At the DFT-PBEsol level, intermetallic Co2Pt2Ni3Al7 (P4/mmm, #123) (+2% isotropic strain within the (001) plane) shows a mean atomic volume of 12.4 Å³ per atom.